Simulation summary

single Cu adatom on the Ta(110) surface whose outermost layer is one-quarter Ti | transition-state theory on PBEsol (remark: not checked against measurements; the added element's arrangement is assumed) | rate per path of hopping in the easiest direction (25 °C) 1.4e+06 s⁻¹ | rate per path of hopping in the easiest direction (100 °C) 2.3e+07 s⁻¹ | rate per path of hopping in the easiest direction (250 °C) 5.8e+08 s⁻¹ | rate per path of hopping in the easiest direction (400 °C) 3.4e+09 s⁻¹
single Cu adatom on the Ru(0001) surface whose outermost layer is one-quarter Au | transition-state theory on RPBE with r2SCAN+rVV10's prefactor (remark: not checked against measurements; the added element's arrangement is assumed) | rate per path of hopping in the easiest direction (25 °C) 4.6e+06 s⁻¹ | rate per path of hopping in the easiest direction (100 °C) 6.1e+07 s⁻¹ | rate per path of hopping in the easiest direction (250 °C) 1.2e+09 s⁻¹ | rate per path of hopping in the easiest direction (400 °C) 6e+09 s⁻¹
single W adatom on W(110) with 25% of the surface-layer atoms replaced by Pt | transition-state theory on PBEsol with r2SCAN+rVV10's prefactor (remark: not checked against measurements; the added element's arrangement is assumed) | rate per path of hopping in the easiest direction (25 °C) 8.9e-13 s⁻¹ | rate per path of hopping in the easiest direction (100 °C) 7.2e-08 s⁻¹ | rate per path of hopping in the easiest direction (250 °C) 0.028 s⁻¹ | rate per path of hopping in the easiest direction (400 °C) 36 s⁻¹
single Ru adatom on the Cu(100) surface whose outermost layer is one-quarter Au | transition-state theory on RPBE with r2SCAN+rVV10's prefactor (remark: not checked against measurements; the adatom is metastable, as it's lower once it enters or rearranges the surface; the added element's arrangement is assumed) | rate per path of hopping in the easiest direction (25 °C) 46 s⁻¹ | rate per path of hopping in the easiest direction (100 °C) 7400 s⁻¹ | rate per path of hopping in the easiest direction (250 °C) 2.4e+06 s⁻¹ | rate per path of hopping in the easiest direction (400 °C) 6.1e+07 s⁻¹
one Cu atom adsorbed on the Mo(110) slab with an applied equibiaxial tensile strain of 1.5% | transition-state theory on r2SCAN+rVV10 (remark: not checked against measurements) | rate per path of hopping in the easiest direction (25 °C) 2.5e+07 s⁻¹ | rate per path of hopping in the easiest direction (100 °C) 2.1e+08 s⁻¹ | rate per path of hopping in the easiest direction (250 °C) 2.4e+09 s⁻¹ | rate per path of hopping in the easiest direction (400 °C) 9.4e+09 s⁻¹
single Ir adatom on Ir(111) at an N coverage of 0.25 ML | transition-state theory on RPBE with r2SCAN+rVV10's prefactor (remark: not checked against measurements; the added element's arrangement is assumed) | rate per path of hopping in the easiest direction (25 °C) 0.00042 s⁻¹ | rate per path of hopping in the easiest direction (100 °C) 0.67 s⁻¹ | rate per path of hopping in the easiest direction (250 °C) 3000 s⁻¹ | rate per path of hopping in the easiest direction (400 °C) 310000 s⁻¹
lone Au adatom on Ti-terminated TiN(111) with nothing else adsorbed | transition-state theory on r2SCAN+rVV10 with rev-vdW-DF2's prefactor (remark: this method missed its lab check on barriers; the program warned about an electronic state; the slab's magnetism may be an artefact) | rate per path of hopping in the easiest direction (25 °C) 4.8e+09 s⁻¹ | rate per path of hopping in the easiest direction (100 °C) 1.4e+10 s⁻¹ | rate per path of hopping in the easiest direction (250 °C) 4.9e+10 s⁻¹
single Pt adatom on the Co(0001) surface | transition-state theory on RPBE (remark: the same calculation in r2SCAN+rVV10 missed its lab check on barriers) | rate per path of hopping in the easiest direction (25 °C) 5e+09 s⁻¹ | rate per path of hopping in the easiest direction (100 °C) 1.6e+10 s⁻¹ | rate per path of hopping in the easiest direction (250 °C) 6e+10 s⁻¹
single Rh adatom on Rh(111) with 25% of the surface-layer atoms replaced by Cu | transition-state theory on PBEsol (remark: not checked against measurements; the added element's arrangement is assumed) | rate per path of hopping in the easiest direction (25 °C) 2.5e+06 s⁻¹ | rate per path of hopping in the easiest direction (100 °C) 3.9e+07 s⁻¹ | rate per path of hopping in the easiest direction (250 °C) 8.8e+08 s⁻¹ | rate per path of hopping in the easiest direction (400 °C) 5e+09 s⁻¹
adsorbed Pd monomer on graphene | transition-state theory on PBEsol with r2SCAN+rVV10's prefactor (remark: the same calculation in r2SCAN+rVV10 missed its lab check on barriers; only a scale, as the barrier is under 3 kT) | rate per path of hopping in the easiest direction (25 °C) 3.6e+11 s⁻¹ | rate per path of hopping in the easiest direction (100 °C) 5e+11 s⁻¹ | rate per path of hopping in the easiest direction (250 °C) 7.4e+11 s⁻¹ | rate per path of hopping in the easiest direction (400 °C) 9.1e+11 s⁻¹